Task: estimate the r2SCAN+rVV10 result for a statistically disordered mixed crystal of La0.75Y0.25AgSb2 [P4/nmm, tetragonal].
Answer: mixing energy 3.8 meV per atom, mixing enthalpy interaction parameter 0.081 eV per shared site, ρ_calc 7.67 g/cm³ and excess volume relative to Vegard's law 0.1 %

Q: What does r2SCAN+U give for the (010) surface of Zn2WO4 [C2/c] (ending in 2 O over 2 Zn)?
A: The scalar surface stress ½ Tr f (positive if tensile) is 0.3 N/m.

Q: What does r2SCAN with HSE06 band edges give for the point defect V_{Al} in intermetallic TiFeIrAl [F-43m, cubic]?
A: The trap level Et − Ev (0/-) is 0.00 eV, the trap depth Ec − Et (0/-) is 1.62 eV, the trap level Et − Ev (-/2-) is 0.01 eV, the trap depth Ec − Et (-/2-) is 1.61 eV, the trap level Et − Ev (2-/3-) is 0.03 eV and the trap depth Ec − Et (2-/3-) is 1.59 eV.

Q: What does r2SCAN give for Sr3SiO5 [P4/ncc, tetragonal]?
A: The ΔEf is -3.22 eV/atom.